LaLuO₃ (lanthanum lutetium oxide) (R-3, no. 148), conduction-band electrons by r²SCAN + SOC → Seebeck coefficient (1e+18 cm⁻³ doping, 300 K) -445 uV/K, Seebeck coefficient (1e+19 cm⁻³ doping, 300 K) -252 uV/K, Seebeck coefficient (1e+20 cm⁻³ doping, 300 K) -98 uV/K, Seebeck coefficient (1e+21 cm⁻³ doping, 300 K) -74 uV/K
HgCdO₂ (R-3m, no. 166), conduction-band electrons by HSE06 + SOC → Seebeck coefficient (1e+18 cm⁻³ doping, 300 K) -367 uV/K, Seebeck coefficient (1e+19 cm⁻³ doping, 300 K) -180 uV/K, Seebeck coefficient (1e+20 cm⁻³ doping, 300 K) -53 uV/K
AlAsS₃ (C2/m, no. 12), hole-type charge carriers by r²SCAN + SOC (remark: The undoped crystal's own electrons and holes change the coefficient by 10 μV/K or more up to 10¹⁸ per cm³ at 900 K, and the second set's often at heavier doping and lower temperature too. Those values hang on the gap, and on giving electrons and holes the same relaxation time. r2SCAN usually makes a gap too narrow. HSE06 gives these bands a gap of 1.98 eV) → Seebeck coefficient (1e+18 cm⁻³ doping, 300 K) 659 uV/K, Seebeck coefficient (1e+19 cm⁻³ doping, 300 K) 460 uV/K, Seebeck coefficient (1e+20 cm⁻³ doping, 300 K) 262 uV/K, Seebeck coefficient (1e+21 cm⁻³ doping, 300 K) 71 uV/K
Y₂GeTaN₅ (Cmc2₁, no. 36), conduction-band electrons by r²SCAN + SOC (remark: The undoped crystal's own electrons and holes change the coefficient by 10 μV/K or more up to 10¹⁹ per cm³ at 900 K, and the second set's often at heavier doping and lower temperature too. Those values hang on the gap, and on giving electrons and holes the same relaxation time. r2SCAN usually makes a gap too narrow. HSE06 gives these bands a gap of 1.14 eV) → Seebeck coefficient (1e+18 cm⁻³ doping, 300 K) -411 uV/K, Seebeck coefficient (1e+19 cm⁻³ doping, 300 K) -220 uV/K, Seebeck coefficient (1e+20 cm⁻³ doping, 300 K) -75 uV/K
Ba₃Ti₃O₆(BO₃)₂ (P-62m, no. 189), hole-type charge carriers by r²SCAN + SOC (remark: The holes are so heavy that they may hop rather than move in bands, which the calculation assumes) → Seebeck coefficient (1e+18 cm⁻³ doping, 300 K) 760 uV/K, Seebeck coefficient (1e+19 cm⁻³ doping, 300 K) 561 uV/K, Seebeck coefficient (1e+20 cm⁻³ doping, 300 K) 364 uV/K, Seebeck coefficient (1e+21 cm⁻³ doping, 300 K) 170 uV/K
Ag₂HgI₄ (silver tetraiodomercurate(II)) (I-4, no. 82), conduction-band electrons by r²SCAN + SOC → Seebeck coefficient (1e+18 cm⁻³ doping, 300 K) -319 uV/K, Seebeck coefficient (1e+19 cm⁻³ doping, 300 K) -141 uV/K, Seebeck coefficient (1e+20 cm⁻³ doping, 300 K) -45 uV/K, Seebeck coefficient (1e+21 cm⁻³ doping, 300 K) -29 uV/K
Ba3Sn2O7 (Cmmm), holes by HSE06 + SOC → Seebeck coefficient (1e+18 cm⁻³ doping, 300 K) 606 uV/K, Seebeck coefficient (1e+19 cm⁻³ doping, 300 K) 409 uV/K, Seebeck coefficient (1e+20 cm⁻³ doping, 300 K) 228 uV/K, Seebeck coefficient (1e+21 cm⁻³ doping, 300 K) 125 uV/K
PON (phosphoryl nitride) (Cc, no. 9), conduction-band electrons by r²SCAN + SOC → Seebeck coefficient (1e+18 cm⁻³ doping, 300 K) -508 uV/K, Seebeck coefficient (1e+19 cm⁻³ doping, 300 K) -312 uV/K, Seebeck coefficient (1e+20 cm⁻³ doping, 300 K) -135 uV/K, Seebeck coefficient (1e+21 cm⁻³ doping, 300 K) -39 uV/K
rock-salt strontia (Fm-3m, no. 225), conduction-band electrons by HSE06 + SOC → Seebeck coefficient (1e+18 cm⁻³ doping, 300 K) -515 uV/K, Seebeck coefficient (1e+19 cm⁻³ doping, 300 K) -318 uV/K, Seebeck coefficient (1e+20 cm⁻³ doping, 300 K) -139 uV/K, Seebeck coefficient (1e+21 cm⁻³ doping, 300 K) -36 uV/K
Sr₃SnTe₄ (P4/mmm, no. 123), hole-type charge carriers by r²SCAN + SOC (remark: The undoped crystal's own electrons and holes change the coefficient by 10 μV/K or more up to 10¹⁸ per cm³ at 900 K, and the second set's often at heavier doping and lower temperature too. Those values hang on the gap, and on giving electrons and holes the same relaxation time. r2SCAN usually makes a gap too narrow. HSE06 gives these bands a gap of 1.06 eV) → Seebeck coefficient (1e+18 cm⁻³ doping, 300 K) 410 uV/K, Seebeck coefficient (1e+19 cm⁻³ doping, 300 K) 212 uV/K, Seebeck coefficient (1e+20 cm⁻³ doping, 300 K) 49 uV/K, Seebeck coefficient (1e+21 cm⁻³ doping, 300 K) 54 uV/K
CaZn(CO₃)₂ (R-3, no. 148), hole-type charge carriers by HSE06 + SOC → Seebeck coefficient (1e+18 cm⁻³ doping, 300 K) 743 uV/K, Seebeck coefficient (1e+19 cm⁻³ doping, 300 K) 545 uV/K, Seebeck coefficient (1e+20 cm⁻³ doping, 300 K) 348 uV/K, Seebeck coefficient (1e+21 cm⁻³ doping, 300 K) 163 uV/K
Ca₁₂Al₁₄O₃₃ (dodecacalcium hepta-aluminate) (I-4, no. 82), conduction-band electrons by r²SCAN + SOC → Seebeck coefficient (1e+18 cm⁻³ doping, 300 K) -413 uV/K, Seebeck coefficient (1e+19 cm⁻³ doping, 300 K) -222 uV/K, Seebeck coefficient (1e+20 cm⁻³ doping, 300 K) -73 uV/K